With r2SCAN, we obtain for Y2MgHf [P4/mmm] a unscreened plasma energy of free electrons of 2.16 eV, a least unscreened plasma energy over polarisations of 1.69 eV, a lowest plasmon of 12.60 eV, a plasmonic quality −ε1/ε2 at 633 nm of 0.13, a sunlight absorbed by an opaque piece of 40 % and a daylight through a 10 nm film of 26 %.
With r2SCAN, we obtain for Nb3CSe3 [#11] a unscreened plasma energy of free electrons of 2.42 eV, a least unscreened plasma energy over polarisations of 1.30 eV, a lowest plasmon of 21.46 eV, a sunlight absorbed by an opaque piece of 51 %, a daylight through a 10 nm film of 31 % and a width of hyperbolic range of 0.00 eV.
With r2SCAN, we obtain for Ca2AgSn2 [#127] a unscreened plasma energy of free electrons of 3.63 eV, a least unscreened plasma energy over polarisations of 1.74 eV, a lowest plasmon of 11.67 eV, a plasmonic quality −ε1/ε2 at 633 nm of 0.07, a sunlight absorbed by an opaque piece of 48 % and a daylight through a 10 nm film of 32 %.
Calculations on CaY2Al2 [#127] with r2SCAN yield a unscreened plasma energy of free electrons of 2.64 eV, a least unscreened plasma energy over polarisations of 1.90 eV, a lowest plasmon of 12.61 eV, a plasmonic quality −ε1/ε2 at 633 nm of 0.55, a sunlight absorbed by an opaque piece of 44 % and a daylight through a 10 nm film of 41 %.
With r2SCAN, we obtain for ordered Sr1.5Ca1.5Zn2 [#38] a unscreened plasma energy of free electrons of 3.23 eV, a least unscreened plasma energy over polarisations of 3.06 eV, a lowest plasmon of 3.25 eV, a width of clear window above plasmon of 0.00 eV, a plasmonic quality −ε1/ε2 at 633 nm of 1.6 and a sunlight absorbed by an opaque piece of 26 %.
With r2SCAN, we obtain for Pd2AuSn4 [#166] a unscreened plasma energy of free electrons of 6.17 eV, a least unscreened plasma energy over polarisations of 5.20 eV, a lowest plasmon of 13.23 eV, a plasmonic quality −ε1/ε2 at 633 nm of 0.17, a sunlight absorbed by an opaque piece of 30 % and a daylight through a 10 nm film of 16 %.
With r2SCAN, we obtain for Sc3Rh4Cu [#166] a unscreened plasma energy of free electrons of 4.14 eV, a least unscreened plasma energy over polarisations of 3.97 eV, a lowest plasmon of 10.42 eV, a plasmonic quality −ε1/ε2 at 633 nm of 0.24, a sunlight absorbed by an opaque piece of 42 % and a daylight through a 10 nm film of 31 %.
With r2SCAN, we obtain for Ta2SiC [P63/mmc] a unscreened plasma energy of free electrons of 4.51 eV, a least unscreened plasma energy over polarisations of 4.12 eV, a lowest plasmon of 21.53 eV, a sunlight absorbed by an opaque piece of 43 %, a daylight through a 10 nm film of 17 % and a width of hyperbolic range of 0.00 eV.
With r2SCAN, we obtain for Y2NiPtSi4 [#38] a unscreened plasma energy of free electrons of 4.63 eV, a least unscreened plasma energy over polarisations of 3.63 eV, a lowest plasmon of 17.38 eV, a sunlight absorbed by an opaque piece of 44 %, a daylight through a 10 nm film of 29 % and a width of hyperbolic range of 0.00 eV.
With r2SCAN, we obtain for Hf3Pd2ZnAl3 [#189] a unscreened plasma energy of free electrons of 3.02 eV, a least unscreened plasma energy over polarisations of 2.30 eV, a lowest plasmon of 15.68 eV, a plasmonic quality −ε1/ε2 at 633 nm of 0.13, a sunlight absorbed by an opaque piece of 40 % and a daylight through a 10 nm film of 20 %.
Calculations on La2Ag4Al5 [#71] with r2SCAN yield a unscreened plasma energy of free electrons of 3.25 eV, a least unscreened plasma energy over polarisations of 2.64 eV, a lowest plasmon of 12.02 eV, a plasmonic quality −ε1/ε2 at 633 nm of 0.06, a sunlight absorbed by an opaque piece of 40 % and a daylight through a 10 nm film of 21 %.
With r²SCAN+rVV10, we obtain for LaIn2Bi2 [#63] a unscreened plasma energy of free electrons of 4.31 eV, a least unscreened plasma energy over polarisations of 2.20 eV, a lowest plasmon of 12.29 eV, a plasmonic quality −ε1/ε2 at 633 nm of 0.45, a sunlight absorbed by an opaque piece of 29 % and a daylight through a 10 nm film of 15 %.
With r2SCAN, we obtain for ScPdIn2 [#63] a unscreened plasma energy of free electrons of 3.76 eV, a least unscreened plasma energy over polarisations of 3.09 eV, a lowest plasmon of 12.19 eV, a plasmonic quality −ε1/ε2 at 633 nm of 0.05, a sunlight absorbed by an opaque piece of 43 % and a daylight through a 10 nm film of 27 %.
Calculations on La2Ni2Sn3 [#63] with r2SCAN yield a unscreened plasma energy of free electrons of 2.11 eV, a least unscreened plasma energy over polarisations of 1.75 eV, a lowest plasmon of 13.53 eV, a sunlight absorbed by an opaque piece of 48 %, a daylight through a 10 nm film of 27 % and a width of hyperbolic range of 0.00 eV.
With r²SCAN+rVV10, we obtain for CsYbS2 [#166] a unscreened plasma energy of free electrons of 0.56 eV, a lowest plasmon of 13.60 eV, a sunlight absorbed by an opaque piece of 84 %, a daylight through a 10 nm film of 90 % and a mean interband ε2 from 800 to 2500 nm of 2.5.
With r²SCAN+rVV10, we obtain for SrLa2Te3 [P-3m1] a unscreened plasma energy of free electrons of 2.69 eV, a least unscreened plasma energy over polarisations of 1.30 eV, a lowest plasmon of 1.51 eV, a width of clear window above plasmon of 0.00 eV, a sunlight absorbed by an opaque piece of 63 % and a daylight through a 10 nm film of 73 %.